We ran r²SCAN on Ti2WGe2 in #127 and found that its heat of formation is -0.5 eV/atom.